1. uncharged 180° DW in SnS-type PbGeTe2 monolayer (top sublayer Ge/Te, bottom sublayer Pb/Te), started on a row with a lower metal, two walls per 10 cells: r2SCAN+rVV10 (remark: not checked against measurements; the wall may be at a saddle, and functionals differ widely) domain wall energy (negative if stripe domains are favored) 52.09 meV/Å, domain wall thickness from the maximum gradient between adjacent rows 4.4 angstrom, peak polar displacement between the walls normalised to that of the uniformly polarised layer 0.99